Relaxed structures from a DFT study of Al on In's site next to Al on In's site in In2O3 (Ia-3); on the In site with 6 O at a mean 2.18 Å and the In site with 6 O at a mean 2.19 Å

They can include metastable forms, forms that only their symmetry keeps from distorting, and reference structures, such as a clean host or a free molecule. Many lattices were held, and may come from another functional. Learned potentials proposed many of the starting structures, and made any amorphous part.

A supercell with the defect (2 Al, 62 In and 96 O atoms, charge +1, net moment 1 μB), relaxed in HSE06:
160
Lattice="0 -10.157 -10.157 0 -10.157 10.157 -10.157 0 10.157" pbc="T T T"
In -2.144 -10.204 -7.676
O -0.962 -11.586 -6.466
O -1.416 -8.815 -6.136
In -2.544 -12.348 -5.092
O -1.421 -13.88 -4.112
O -3.659 -8.815 -4.122
O -4.114 -11.576 -3.735
O -1.346 -11.118 -3.686
O -0.972 -6.498 -3.743
In -2.199 -15.236 -2.549
In -2.886 -10.158 -2.546
In -2.197 -5.082 -2.542
In -0.04 -17.767 -2.185
In -5.091 -12.699 -2.198
O -3.731 -14.275 -1.423
O -6.485 -11.123 -1.415
O -1.345 -9.195 -1.42
O -0.97 -13.84 -1.348
O -4.111 -8.745 -1.349
O -0.955 -3.683 -1.346
O -1.419 -16.639 -0.954
O -3.682 -11.51 -0.972
O -1.416 -6.428 -0.971
In -2.493 -2.818 -0.056
In 0.001 -15.23 0.008
In -2.543 -13.044 0.002
In -7.632 -12.338 -0.007
In -5.089 -10.156 -0.006
In 0.001 -10.158 0.002
In -2.542 -7.963 -0.001
Al -10.006 -10.253 0.179
O -1.253 -1.274 0.826
O -6.522 -8.811 0.942
O -3.641 -16.605 0.973
O -1.423 -11.503 0.981
O -3.657 -6.406 0.966
O -0.828 -19.055 1.168
O -4.111 -13.824 1.346
O -6.071 -11.575 1.345
O -4.074 -3.609 1.314
O -1.345 -14.262 1.42
O -8.839 -11.022 1.374
O -3.748 -9.182 1.417
O -0.972 -8.737 1.35
O -6.435 -6.048 1.417
O -1.338 -4.069 1.405
In -0.003 -12.687 2.211
In -5.081 -7.599 2.184
In -2.881 -15.231 2.548
In -2.201 -10.152 2.542
In -7.264 -10.143 2.541
In -2.87 -5.063 2.529
In -10.147 -7.643 2.846
In -5.083 -12.697 2.884
In -5.077 -2.54 2.882
O -1.335 -16.216 3.645
O -3.722 -0.969 3.638
O -4.105 -16.655 3.731
O -6.418 -14.266 3.66
O -9.176 -13.809 3.729
O -3.742 -11.123 3.661
O -8.806 -9.184 3.657
O -6.044 -8.723 3.729
O -4.097 -6.511 3.74
O -1.341 -6.046 3.655
O -6.424 -4.096 3.661
O -0.979 -11.566 3.771
O -3.659 -13.88 4.12
O -6.498 -11.492 4.11
O -1.428 -8.808 4.112
O -8.741 -6.418 4.104
O -3.657 -3.74 4.101
In -2.534 -17.438 5.061
In -5.073 -15.237 5.085
In -0.001 -15.222 5.087
In -7.611 -13.04 5.083
In -2.557 -12.33 5.097
In -10.152 -10.156 5.062
In -5.074 -10.138 5.076
In -0.054 -10.138 5.128
In -7.62 -7.947 5.083
In -2.541 -7.298 5.098
In -5.082 -5.084 5.066
In 0 -5.072 5.072
In -7.64 -2.867 5.107
In -5.087 -0.003 5.082
O -8.736 -11.499 6.045
O -6.499 -16.578 6.052
O -1.425 -13.855 6.064
O -3.579 -8.917 6.135
O -6.487 -6.424 6.054
O -6.031 -13.798 6.419
O -9.187 -8.738 6.418
O -0.973 -6.481 6.427
O -6.051 -3.658 6.42
O -6.46 -19.35 6.527
O -3.733 -16.213 6.5
O -8.806 -14.27 6.507
O -4.08 -11.47 6.482
O -6.41 -9.173 6.504
O -3.732 -6.077 6.494
O -8.826 -4.083 6.526
O -1.486 -11.045 6.596
In -5.086 -17.777 7.275
In -10.155 -12.696 7.268
In -0.059 -12.641 7.329
In -5.04 -7.639 7.27
Al -2.971 -10.232 7.483
In -7.267 -15.239 7.624
In -7.956 -10.157 7.617
In -7.272 -5.086 7.611
In -5.058 -12.682 7.95
In -10.154 -7.62 7.962
O -1.681 -9.225 8.402
O -8.814 -16.252 8.742
O -3.726 -14.235 8.73
O -6.397 -11.123 8.738
O -3.963 -8.819 8.739
O -8.796 -6.059 8.743
O -6.068 -16.67 8.825
O -9.18 -11.583 8.812
O -6.011 -6.535 8.814
O -3.541 -11.413 9.029
O -9.348 -1.297 8.951
O -6.495 -13.886 9.181
O -8.731 -8.82 9.189
O -6.503 -3.737 9.184
O -9.023 -19.068 9.342
In -5.02 -10.188 10.131
In -7.669 -17.457 10.169
In -5.076 -15.22 10.156
In -7.609 -12.349 10.161
In -2.51 -7.995 10.193
In -7.602 -7.286 10.155
In -10.15 -5.088 10.161
In -5.073 -5.088 10.155
O -8.737 -13.889 11.132
O -6.444 -8.823 11.104
O -8.723 -3.711 11.128
O -9.206 -16.65 11.506
O -6.026 -11.569 11.492
O -9.176 -6.495 11.506
O -8.806 -11.122 11.583
O -3.681 -9.209 11.557
O -6.415 -6.055 11.574
In -10.136 -2.543 12.328
In -5.069 -7.624 12.353
In -7.961 -15.227 12.707
In -7.27 -10.152 12.697
In -7.951 -5.085 12.703
In -10.154 -7.618 13.048
O -9.19 -13.8 13.905
O -8.82 -9.196 13.855
O -6.048 -8.739 13.889
O -6.517 -11.498 14.278
O -8.734 -6.427 14.274
In -7.622 -7.97 15.251
O -8.808 -11.49 16.28
O -9.211 -8.729 16.638
In -8.045 -10.136 17.842
